DFT results

DFT-r2SCAN predicts that Al on Cd's site at the Te core of the Frank partial of interstitial type in CdTe (No. 216) (1/3⟨111⟩ partial dislocation, line along ⟨110⟩, fault in the (111) plane, core configuration of lowest energy found, periodic images of the defect 18.5 Å apart along the line) has a distance from Al to its nearest atom (in the bulk, charge +1) of 2.66 Å and a Löwdin charge of Al (in the bulk, charge +1) of 0.26 e.
DFT-r2SCAN gives Al on Ge's site at the 90° Shockley partial in Ge (Fd-3m) (Burgers vector 1/6⟨112⟩, line along ⟨110⟩, glide plane (111), core structure: glide set, with the single-period reconstruction, one defect per 16.1 Å of line) a distance from Al to its nearest atom (in the bulk, charge -1) of 2.45 Å and a Löwdin charge of Al (in the bulk, charge -1) of 0.14 e.